Compound  Symmetry  Functional  Result
Sr$_{4}$HfN$_{4}$  P-1, no. 2  HSE06  computed smallest direct band-gap energy E$_{g}$,dir 1.88 eV; computed electronic band gap E$_{g}$ with SOC included 1.75 eV; computed minimum direct band gap with spin-orbit coupling 1.88 eV
GaSiTe$_{3}$  C2/m, no. 12  r2SCAN+rVV10  pressure derivative of the band gap -88.5 meV/GPa; computed volume deformation potential of the band gap a$_{V}$ 1.47 eV; incompressibility K 16.6 GPa
Sr$_{6}$YCr(BO$_{3}$)$_{6}$  R-3, no. 148  r2SCAN+U  V$_{zz}$(Cr) 1.07 ×10²¹ V/m²; quadrupole asymmetry parameter for chromium 0.00; absolute value of eQV_zz/h at the chromium nucleus 3.89 MHz; maximum chromium nuclear quadrupole resonance (NQR) frequency 1.94 MHz; V$_{zz}$(B) 2.67 ×10²¹ V/m²; quadrupole asymmetry parameter for boron 0.20
VNi9In2  P4/mmm  r2SCAN  average V Bader charge 1.16 e; average Ni Bader charge -0.25 e; average In Bader charge 0.54 e
C$_{9}$H$_{3}$F$_{5}$O$_{2}$  P-1, no. 2  r2SCAN+rVV10  K$_{0}$ 14 GPa
TiTa$_{4}$Se$_{8}$  P6$_{3}$/mmc, no. 194  r2SCAN  3d-projected local density of states at the Fermi level per eV per titanium atom 0.72; 5d-projected local density of states at the Fermi level per eV per tantalum atom 0.69; 4p-projected local density of states at the Fermi level per eV per selenium atom 0.085
Co$_{2}$In$_{2}$Ga  Immm, no. 71  r2SCAN  V$_{zz}$(Co) -2.49 ×10²¹ V/m²; quadrupole asymmetry parameter for cobalt 0.69; absolute value of eQV_zz/h at the cobalt nucleus 25.3 MHz; maximum cobalt nuclear quadrupole resonance (NQR) frequency 5.15 MHz; V$_{zz}$(In) 8.37 ×10²¹ V/m²; quadrupole asymmetry parameter for indium 0.53
AuSnSbTe$_{3}$  P2$_{1}$/m, no. 11  r2SCAN+rVV10 shifted to the HSE06 gap  computed onset energy in excess of the band gap E$_{g}$ 0.30 eV; direct absorption edge (α = 10 μm⁻¹) 1.20 eV; direct optical absorption coefficient α at λ = 589 nm 78 per μm; theoretical maximum power conversion efficiency of a 0.5 μm thick solar cell from direct absorption 15.1 %
La$_{2}$MnPd$_{3}$Ge$_{4}$  P-4m2, no. 115  r2SCAN  average La Bader charge 1.59 e; average Mn Bader charge 0.57 e; average Pd Bader charge -0.82 e; average Ge Bader charge -0.32 e
Y$_{6}$Ge$_{2}$SbTe$_{3}$  C2/m, no. 12  r2SCAN+rVV10  5p-projected local density of states at the Fermi level per eV per tellurium atom 0.044
Ni$_{2}$MnSbO$_{6}$  P1, no. 1  r2SCAN+U  number of electrons in occupied 3d states per Ni atom 8.2; nickel 3d band centre (filled states only, valence band top at zero) -2.99 eV; number of electrons in occupied 3d states per Mn atom 4.9; manganese 3d band centre (filled states only, valence band top at zero) -3.78 eV; number of electrons in occupied 5s states per Sb atom 0.7; antimony 5s band centre (filled states only, valence band top at zero) -8.92 eV
HfNi$_{9}$Ga$_{2}$  P4/mmm, no. 123  r2SCAN  average Hf Bader charge 1.59 e; average Ni Bader charge -0.28 e; average Ga Bader charge 0.45 e